DFT results

| compound | space group | functional | energy of the lowest direct exciton by G0W0 and the Bethe-Salpeter equation [eV] | theoretical binding energy of the exciton that the optical gap counts [eV] |
|---|---|---|---|---|
| Cs2SrMgH6 | #225 | G0W0 with the Bethe-Salpeter equation (from r2SCAN) | 5.06 | 0.67 |
| ordered RbAcSe0.5S1.5 | #160 | G0W0 with the Bethe-Salpeter equation (from r2SCAN) | 3.97 | 0.47 |
| NaLaS2 | #160 | G0W0 with the Bethe-Salpeter equation (from r2SCAN) | 3.80 | 0.39 |
| YCl3 | #12 | G0W0 with the Bethe-Salpeter equation (from r2SCAN) | 6.38 | 1.41 |